Pt2CuAl (No. 123), r2SCAN structure / HSE06 + Boltzmann transport with a constant mean free path (remark: the same calculation in r2SCAN missed its lab check) / apparent carrier density from the size of the mean Hall coefficient at 295 K 1.35 ×10²² cm⁻³ / Hall mobility at 295 K per nm of mean free path 2.48 cm²/(V s)